Calculated properties

[DD-r²SCAN + one-dimensional multiphonon theory with HSE06 coupling] diamond cubic Si, N-Ge pair (N(i)–Ge(Si)), net spin 1 μB at charge 0 and 0 μB at charge -1, in a metastable form at charge -1 (remark: such values missed their lab check badly, and real capture can be far faster): electron capture cross-section σn at room temperature via direct multiphonon emission, defect charge q = 0 before capture = 4.7e-14 cm²
[DD-r²SCAN + one-dimensional multiphonon theory with HSE06 coupling] 3C-SiC, Si-site Ag (AgSi), net spin 2 μB at charge -1 and 1 μB at charge -2 (remark: the spin is unsure; from an extrapolated curve; such values missed their lab check badly, and real capture can be far faster): electron capture cross-section σn at room temperature via direct multiphonon emission, defect charge q = -1 before capture = 4.7e-17 cm²